{"compound": "gaseous SiO(OH)", "system": "name: hydroxooxosilicon", "method": "ωB97X-D3(BJ)", "harmonic wave number ν̃ of vibration 1 of 6 in order of increasing energy [1/cm]": 294, "harmonic wave number ν̃ of vibration 2 of 6 in order of increasing energy [1/cm]": 396, "harmonic wave number ν̃ of vibration 3 of 6 in order of increasing energy [1/cm]": 769, "harmonic wave number ν̃ of vibration 4 of 6 in order of increasing energy [1/cm]": 892, "harmonic wave number ν̃ of vibration 5 of 6 in order of increasing energy [1/cm]": 1210, "harmonic wave number ν̃ of vibration 6 of 6 in order of increasing energy [1/cm]": 3844}
{"compound": "hydroxylated monoclinic ZrO2(-111) slab carrying 4.5 bridging OH groups per square nanometer", "system": "band of the O-H stretch of OH bonded to two Zr (the lower in wavenumber of 2 such; one mode per cell) at the reacting site after the step O-H* + HfCl4 → O-HfCl3* + HCl, 1.3 nm² cell", "method": "r2SCAN+rVV10", "remark": "such values missed their lab check in r2SCAN+rVV10; the product may have lower forms", "ν̃_harm [1/cm]": 3711, "anharmonicity-corrected wavenumber (Morse model) [1/cm]": 3520, "harmonic frequency ω of the deuterated analog (D for H) [1/cm]": 2701}
{"compound": "theta-aluminum(III) oxide", "system": "hydrogen–vacancy defect pair (H_i–V_O), charge -1, at a 3-fold site of O, Cs symmetry, local vibrational mode: the 2nd highest of 3", "method": "RPBE at r2SCAN's lattice", "ν_harm [1/cm]": 1681}
{"compound": "β-trisilicon tetranitride", "system": "vacancy–magnesium defect pair (V_N–Mg_Si), charge +1, Cs symmetry, local vibrational mode: the 2nd highest of 2, mostly of atoms other than the defect's Mg", "method": "PBEsol at r2SCAN's lattice", "remark": "may lie within the host's longitudinal optical band", "ν_harm [1/cm]": 1167}
{"compound": "monoclinic hafnium(IV) oxide", "system": "silicon–indium defect pair (Si_Hf–In_Hf), charge -1, C1 symmetry, local vibrational mode: the 2nd highest of 2, mainly a stretch of O-Si", "method": "HSE06 at r2SCAN's lattice", "remark": "its lab check passed, but had no case like this; may lie within the host's longitudinal optical band", "ν_harm [1/cm]": 868}
{"compound": "MgO", "space_group": "Fm-3m", "system": "B on Mg's site next to Na on Mg's site, charge 0, Cs symmetry, local vibrational mode: the 4th highest of 4", "method": "DFT-r2SCAN", "remark": "its lab check passed, but had no case like this", "ν_harm [1/cm]": 759, "harmonic vibrational frequency with the defect's ¹¹B replaced by ¹⁰B [1/cm]": 781}
{"compound": "quartz (silicon(IV) oxide)", "space_group": "P3221, No. 154", "system": "hydrogen–germanium defect pair (H_i–Ge_Si), charge +1, C1 symmetry, local vibrational mode: the highest of 2, mainly a stretch of O-H", "method": "RPBE at r2SCAN's lattice", "remark": "rough, as the stretch pulls hard on its neighbours", "vibrational wavenumber in the harmonic approximation using a cell with 72 sites and a single k point [1/cm]": 3328}
{"compound": "AlN(10-10) with OH and H coadsorbed one per site on all first-layer Al and N atoms respectively", "system": "band of the O-H stretch of weakly hydrogen-bonded OH bonded to Al (6 modes per cell), 0.9 nm² cell", "method": "r2SCAN+rVV10", "harmonic freq. (intensity-weighted avg.) [1/cm]": 3749, "harmonic frequency ω of the deuterated analog (D for H) [1/cm]": 2730}
{"compound": "otherwise H-covered Si(001)-2×1", "system": "band of the scissor of SbH2 bonded to Ge (one mode per cell) at the reacting site after the step SbH3(g) → SbH2* + H* (at the two atoms of one dimer (bare Ge and bare Ge)), 2.4 nm² cell", "method": "rev-vdW-DF2", "remark": "the product may have lower forms", "ν̃_harm [1/cm]": 785}
{"compound": "otherwise H-terminated Ge(110)", "system": "gain peak (mostly the Si-H stretch of SiH2 bonded to C and Ge) in the infrared difference spectrum (after less before, reacting groups only, field normal to the surface, 20 cm-1 line width) of the step SiH3CH3(g) → SiH2CH3* + H* (at two bonded surface atoms (bare Ge and bare Ge)), 1.4 nm² cell", "method": "r2SCAN+rVV10", "remark": "the product may have lower forms", "ν̃_harm [1/cm]": 2189}
{"compound": "gaseous RuI2", "system": "name: ruthenium diiodide", "method": "ωB97X-D3(BJ)", "harmonic wave number ν̃ of vibration 1 of 4 in order of increasing energy [1/cm]": 31, "harmonic wave number ν̃ of vibration 2 of 4 in order of increasing energy [1/cm]": 31, "harmonic wave number ν̃ of vibration 3 of 4 in order of increasing energy [1/cm]": 168, "harmonic wave number ν̃ of vibration 4 of 4 in order of increasing energy [1/cm]": 292}
{"compound": "gaseous Be(OH)⁺", "system": "singlet, cation of: hydroxoberyllium", "method": "ωB97X-D3(BJ)", "harmonic wave number ν̃ of vibration 1 of 4 in order of increasing energy [1/cm]": 354, "harmonic wave number ν̃ of vibration 2 of 4 in order of increasing energy [1/cm]": 363, "harmonic wave number ν̃ of vibration 3 of 4 in order of increasing energy [1/cm]": 1548, "harmonic wave number ν̃ of vibration 4 of 4 in order of increasing energy [1/cm]": 3994}
{"compound": "4H-carborundum", "system": "hydrogen–chlorine defect pair (H_i–Cl_C), 4H polytype, charge +2, Cs symmetry, local vibrational mode: the 2nd highest of 3, a bend or wag of H across its bond to Si", "method": "RPBE at r2SCAN's lattice", "remark": "the structure may be metastable in r2SCAN", "ν_harm [1/cm]": 1374}
{"compound": "gaseous ZrClBr2⁺", "system": "singlet, cation of: dibromochlorozirconium", "method": "ωB97X-D3(BJ)", "harmonic wave number ν̃ of vibration 1 of 6 in order of increasing energy [1/cm]": 69, "harmonic wave number ν̃ of vibration 2 of 6 in order of increasing energy [1/cm]": 84, "harmonic wave number ν̃ of vibration 3 of 6 in order of increasing energy [1/cm]": 97, "harmonic wave number ν̃ of vibration 4 of 6 in order of increasing energy [1/cm]": 328, "harmonic wave number ν̃ of vibration 5 of 6 in order of increasing energy [1/cm]": 375, "harmonic wave number ν̃ of vibration 6 of 6 in order of increasing energy [1/cm]": 481}
{"compound": "gaseous BiOCl⁻", "system": "doublet, anion of: chlorooxobismuth", "method": "ωB97X-D3(BJ)", "harmonic wave number ν̃ of vibration 1 of 3 in order of increasing energy [1/cm]": 145, "harmonic wave number ν̃ of vibration 2 of 3 in order of increasing energy [1/cm]": 249, "harmonic wave number ν̃ of vibration 3 of 3 in order of increasing energy [1/cm]": 744}
{"compound": "hexagonal boron nitride", "system": "hydrogen–vacancy defect pair (H_i–V_B), at the measured lattice, charge 0, Cs symmetry, local vibrational mode: the only one, mainly a stretch of N-H", "method": "DFT-r2SCAN", "ν_harm [1/cm]": 3323, "harmonic LVM frequency ω after D-for-H substitution at the defect [1/cm]": 2433, "harmonic LVM frequency for ¹⁵N instead of ¹⁴N at one nitrogen located 1.02 Å from the defect hydrogen [1/cm]": 3315}
{"compound": "gaseous TiF(OH)⁻", "system": "doublet, anion of: fluoro(hydroxo)titanium", "method": "ωB97X-D3(BJ)", "harmonic wave number ν̃ of vibration 2 of 6 in order of increasing energy [1/cm]": 273, "harmonic wave number ν̃ of vibration 3 of 6 in order of increasing energy [1/cm]": 278, "harmonic wave number ν̃ of vibration 4 of 6 in order of increasing energy [1/cm]": 552, "harmonic wave number ν̃ of vibration 5 of 6 in order of increasing energy [1/cm]": 678, "harmonic wave number ν̃ of vibration 6 of 6 in order of increasing energy [1/cm]": 4054}
{"compound": "zircon-type hafnium(IV) silicate", "system": "hydrogen–boron defect pair (H_i–B_Si), charge 0, C1 symmetry, local vibrational mode: the highest of 4, mainly a stretch of O-H", "method": "DFT-r2SCAN", "ν_harm [1/cm]": 3646, "harmonic LVM frequency ω after D-for-H substitution at the defect [1/cm]": 2653, "¹⁸O-labelled mode wavenumber in the harmonic approximation (label replacing one ¹⁶O at 0.97 Å from the H of the defect) [1/cm]": 3634}
{"compound": "B3 aluminium arsenide", "system": "silicon–oxygen defect pair (Si_Al–O_As), charge +1, C3v symmetry, local vibrational mode: the 2nd highest of 5, mostly of atoms other than the defect's O and Si", "method": "RPBE at r2SCAN's lattice", "remark": "may lie within the host's longitudinal optical band", "vibrational wavenumber in the harmonic approximation using a cell with 64 sites and a single k point [1/cm]": 404}
{"compound": "gaseous SnCl2Br", "system": "name: bromodichlorotin", "method": "ωB97X-D3(BJ)", "harmonic wave number ν̃ of vibration 1 of 6 in order of increasing energy [1/cm]": 81, "harmonic wave number ν̃ of vibration 2 of 6 in order of increasing energy [1/cm]": 96, "harmonic wave number ν̃ of vibration 3 of 6 in order of increasing energy [1/cm]": 116, "harmonic wave number ν̃ of vibration 4 of 6 in order of increasing energy [1/cm]": 266, "harmonic wave number ν̃ of vibration 5 of 6 in order of increasing energy [1/cm]": 374, "harmonic wave number ν̃ of vibration 6 of 6 in order of increasing energy [1/cm]": 384}
{"compound": "2H-tungsten(IV) selenide", "space_group": "P63/mmc, No. 194", "system": "tantalum–nitrogen defect pair (Ta_W–N_Se), 2H polytype, at the measured lattice, charge -1, Cs symmetry, local vibrational mode: the 2nd highest of 4", "method": "DFT-PBEsol", "ν_harm [1/cm]": 574}
{"compound": "CuAu-I ordered InGaAs2", "space_group": "P-4m2", "system": "Si on Ga's site next to interstitial H, In and Ga in alternate (001) planes (the real alloy is mostly random), charge 0, Cs symmetry, local vibrational mode: the 5th highest of 5, an asymmetric As-Si-As stretch", "method": "DFT-r2SCAN", "ν_harm [1/cm]": 372, "harmonic vibrational frequency with silicon-30 substituted for the defect's silicon-28 atom [1/cm]": 362}
{"compound": "zincite (zinc monoxide)", "system": "hydrogen–lithium defect pair (H_i–Li_Zn), charge 0, C3v symmetry, local vibrational mode: the 2nd highest of 5, a bend or wag of H across its bond to O, 2-fold degenerate", "method": "DFT-r2SCAN", "ν_harm [1/cm]": 690, "vibrational frequency in the harmonic approximation with lithium-6 rather than lithium-7 in the defect centre [1/cm]": 699}
{"compound": "zinc-blende SiGe", "space_group": "F-43m", "system": "interstitial C, an ordered alloy, charge +1, C2v symmetry, local vibrational mode: the 2nd highest of 4, mainly a stretch of Ge-C", "method": "DFT-r2SCAN", "ν_harm [1/cm]": 722, "vibrational wavenumber in the harmonic approximation using a cell with 64 sites and a single k point [1/cm]": 714, "harmonic frequency with ¹³C substituted for ¹²C at the defect C atom [1/cm]": 697}
{"compound": "c-diindium trioxide", "system": "silicon–nitrogen defect pair (Si_In–N_O), charge +3, C1 symmetry, local vibrational mode: the 4th highest of 6, mostly of atoms other than the defect's N and Si", "method": "DFT-r2SCAN", "remark": "its lab check passed, but had no case like this", "ν_harm [1/cm]": 681, "harmonic frequency ω with nitrogen-15 substituted for the defect's nitrogen-14 atom [1/cm]": 680}
{"compound": "gaseous NO3⁻", "system": "singlet, anion of: the neutral radical of the nitrato ligand", "method": "ωB97X-D3(BJ)", "harmonic wave number ν̃ of vibration 1 of 6 in order of increasing energy [1/cm]": 727, "harmonic wave number ν̃ of vibration 2 of 6 in order of increasing energy [1/cm]": 727, "harmonic wave number ν̃ of vibration 3 of 6 in order of increasing energy [1/cm]": 872, "harmonic wave number ν̃ of vibration 4 of 6 in order of increasing energy [1/cm]": 1118, "harmonic wave number ν̃ of vibration 5 of 6 in order of increasing energy [1/cm]": 1447, "harmonic wave number ν̃ of vibration 6 of 6 in order of increasing energy [1/cm]": 1447}